Q: What does PBE0-D3(BJ) give for gaseous SbI?
A: The Sb-I distance (centre to ligand) is 2.682 Å, the intrinsic atomic orbital charge on the central Sb is 0.15 e and the Bader charge on the central Sb is 0.34 e.